Simulation summary

PBEsol run on Lu2CN2O2 (space group P63/mmc, #194), keeping the In2CN2O2 lattice finished: elastic stiffness c13 = 114.2 GPa, elastic stiffness c33 = 287.6 GPa, elastic stiffness c44 = 5.58 GPa, VRH Poisson's ratio = 0.425
SevenNet-l3i5 (machine-learned potential) run on CaCrIrGe2 (space group I-4m2) finished: bulk modulus = 89 GPa